An O atom (bonded to 2 Ga and 1 Zn; 3.55 Å from the defect) at an O vacancy (charge +2; the missing O was bonded to 1 In and 2 Ga; nearest metals Ga at 2.0 Å, In at 2.4 Å, Ga at 2.6 Å, Zn at 2.6 Å and In at 3.2 Å) in In-Ga-Zn oxide (amorphous, 1:2:1 metal atomic ratio) was studied in r²SCAN (remark: not checked against measurements; a learned potential made the glass; includes a lasting rearrangement of the glass; without the cell's charged background, about 0.2 eV higher per unit of positive charge; with the core hole its sign may differ), where its initial-state O 1s core-level shift (CLS) from the mean O binding energy in the defect-free film equals 0.17 eV and its change in the atom's initial-state O 1s binding energy on introducing the defect equals 0.05 eV.
An O atom (bonded to 3 Ga; 1.52 Å from the defect) at interstitial H (charge +1; as a hydroxyl; nearest metals Ga at 2.2 Å, Ga at 2.3 Å, Ga at 2.6 Å, Ga at 2.9 Å and Ga at 2.9 Å) in amorphous Ga2O3 (a-Ga2O3) was studied in r²SCAN (remark: not checked against measurements; a learned potential made the glass; includes a lasting rearrangement of the glass; without the cell's charged background, about 0.2 eV higher per unit of positive charge; with the core hole its sign may differ), where its initial-state O 1s core-level shift (CLS) from the mean O binding energy in the defect-free film equals 0.05 eV and its change in the atom's initial-state O 1s binding energy on introducing the defect equals 0.10 eV.
Within r²SCAN, an O atom (bonded to 3 Ga; 3.62 Å from the defect) at an O vacancy holding one H (charge -1; as H on metal; the missing O was bonded to 3 Ga; nearest metals Ga at 1.9 Å, Ga at 2.0 Å, Ga at 2.6 Å, Ga at 3.2 Å and Ga at 3.4 Å) in amorphous In-Ga mixed oxide with a molar In-to-Ga ratio of 1:5 (remark: not checked against measurements; a learned potential made the glass; metals trap two of the electrons, and in HSE06 such forms are almost never as stable as charge +1; without the cell's charged background, about 0.2 eV higher per unit of positive charge; with the core hole its sign may differ) is found to have an initial-state O 1s core-level shift (CLS) from the mean O binding energy in the defect-free film of -0.14 eV and a change in the atom's initial-state O 1s binding energy on introducing the defect of -0.15 eV.
Within r²SCAN, an O atom (bonded to 1 In and 3 Zn; to 2 In and 3 Zn without the defect; 3.09 Å from the defect) at an O vacancy (charge 0; the missing O was bonded to 3 In; nearest metals In at 1.8 Å, In at 1.9 Å, In at 2.3 Å, Zn at 3.1 Å and Zn at 3.2 Å) in amorphous In-Zn mixed oxide with a molar In-to-Zn ratio of 1:5 (remark: not checked against measurements; a learned potential made the glass; with the core hole its sign may differ) is found to have an initial-state O 1s core-level shift (CLS) from the mean O binding energy in the defect-free film of 0.03 eV and a change in the atom's initial-state O 1s binding energy on introducing the defect of 0.03 eV.
Within r²SCAN, an O atom (bonded to 2 Ga and 2 Zn; 2.52 Å from the defect) at interstitial H (charge -1; as H on metal; nearest metals Ga at 1.7 Å, Zn at 1.8 Å, Zn at 2.7 Å, Ga at 3.0 Å and Ga at 3.1 Å) in In-Ga-Zn oxide (amorphous, 2:2:1 metal atomic ratio) (remark: not checked against measurements; a learned potential made the glass; usually not the lowest form at this charge; without the cell's charged background, about 0.2 eV higher per unit of positive charge; with the core hole its sign may differ) is found to have an initial-state O 1s core-level shift (CLS) from the mean O binding energy in the defect-free film of 0.88 eV and a change in the atom's initial-state O 1s binding energy on introducing the defect of -0.29 eV.
Within r²SCAN, an O atom (neighbours Ga at 1.88 Å (which has 4 O), Zn at 2.03 Å (4 O), Zn at 2.04 Å (4 O), Zn at 2.08 Å (3 O); 2.91 Å from the defect) at interstitial H (charge -1; as H on metal; nearest metals Zn at 1.7 Å, Zn at 1.7 Å, Zn at 2.9 Å, Ga at 3.0 Å and Zn at 3.3 Å) in amorphous In-Ga-Zn oxide (In:Ga:Zn = 1:3:6) (remark: not checked against measurements; a learned potential made the glass; usually not the lowest form at this charge; includes a lasting rearrangement of the glass; without the cell's charged background, about 0.2 eV higher per unit of positive charge; with the core hole its sign may differ) is found to have an initial-state O 1s core-level shift (CLS) from the mean O binding energy in the defect-free film of 0.81 eV and a change in the atom's initial-state O 1s binding energy on introducing the defect of 0.61 eV.
Within r²SCAN, an O atom (bonded to 1 In and 3 Zn; 2.81 Å from the defect) at an O vacancy (charge +2; the missing O was bonded to 4 Zn; nearest metals Zn at 2.4 Å, Zn at 2.5 Å, Zn at 2.5 Å, Zn at 2.6 Å and Zn at 2.8 Å) in amorphous In-Zn oxide (In:Zn = 1:3) (remark: not checked against measurements; a learned potential made the glass; without the cell's charged background, about 0.2 eV higher per unit of positive charge; with the core hole its sign may differ) is found to have an initial-state O 1s core-level shift (CLS) from the mean O binding energy in the defect-free film of 0.27 eV and a change in the atom's initial-state O 1s binding energy on introducing the defect of 0.22 eV.
An O atom (bonded to 1 In and 3 Zn; 3.28 Å from the defect) at an O vacancy (charge 0; the missing O was bonded to 1 In and 3 Zn; nearest metals In at 1.6 Å, Zn at 1.8 Å, Zn at 2.2 Å, Zn at 2.6 Å and In at 3.2 Å) in amorphous InGaZnO4 (a-InGaZnO4) was studied in r²SCAN (remark: not checked against measurements; a learned potential made the glass; with the core hole its sign may differ), where its initial-state O 1s core-level shift (CLS) from the mean O binding energy in the defect-free film equals 0.22 eV and its change in the atom's initial-state O 1s binding energy on introducing the defect equals 0.18 eV.
An O atom (bonded to 2 In and 2 Zn; 3.16 Å from the defect) at an O vacancy holding one H (charge -1; as H on metal; the missing O was bonded to 3 In; nearest metals In at 1.9 Å, In at 2.0 Å, In at 2.4 Å, In at 2.7 Å and Zn at 4.0 Å) in amorphous In-Zn mixed oxide with a molar In-to-Zn ratio of 5:1 was studied in r²SCAN (remark: not checked against measurements; a learned potential made the glass; the structure isn't a minimum in HSE06; it may ionize in a larger cell; metals trap two of the electrons, and in HSE06 such forms are almost never as stable as charge +1; without the cell's charged background, about 0.2 eV higher per unit of positive charge; with the core hole its sign may differ), where its initial-state O 1s core-level shift (CLS) from the mean O binding energy in the defect-free film equals 0.15 eV and its change in the atom's initial-state O 1s binding energy on introducing the defect equals -0.06 eV.
An O atom (bonded to 3 Ga; 2.65 Å from the defect) at an O vacancy holding one H (charge +1; as H on metal; the missing O was bonded to 2 In and 2 Ga; nearest metals In at 2.2 Å, Ga at 2.4 Å, Ga at 2.4 Å, In at 2.8 Å and Ga at 3.4 Å) in amorphous In-Ga mixed oxide with a molar In-to-Ga ratio of 1:1 was studied in r²SCAN (remark: not checked against measurements; a learned potential made the glass; without the cell's charged background, about 0.2 eV higher per unit of positive charge; with the core hole its sign may differ), where its initial-state O 1s core-level shift (CLS) from the mean O binding energy in the defect-free film equals 0.10 eV and its change in the atom's initial-state O 1s binding energy on introducing the defect equals -0.26 eV.
Within r²SCAN, an O atom (bonded to 4 In; 3.68 Å from the defect) at an O vacancy (charge +2; the missing O was bonded to 4 In; nearest metals In at 2.0 Å, In at 2.4 Å, In at 2.5 Å, In at 2.7 Å and In at 3.2 Å) in amorphous In2O3 (a-In2O3) (remark: not checked against measurements; a learned potential made the glass; includes a lasting rearrangement of the glass; without the cell's charged background, about 0.2 eV higher per unit of positive charge; with the core hole its sign may differ) is found to have an initial-state O 1s core-level shift (CLS) from the mean O binding energy in the defect-free film of -0.33 eV and a change in the atom's initial-state O 1s binding energy on introducing the defect of -0.18 eV.
An O atom (bonded to 1 In, 1 Ga and 2 Zn; 3.22 Å from the defect) at an O vacancy (charge 0; the missing O was bonded to 1 Ga and 2 Zn; nearest metals Ga at 1.5 Å, Zn at 1.7 Å, Zn at 1.7 Å, Zn at 3.4 Å and Zn at 3.4 Å) in amorphous In-Ga-Zn oxide (In:Ga:Zn = 1:1:4) was studied in r²SCAN (remark: not checked against measurements; a learned potential made the glass; with the core hole its sign may differ), where its initial-state O 1s core-level shift (CLS) from the mean O binding energy in the defect-free film equals -0.23 eV and its change in the atom's initial-state O 1s binding energy on introducing the defect equals 0.10 eV.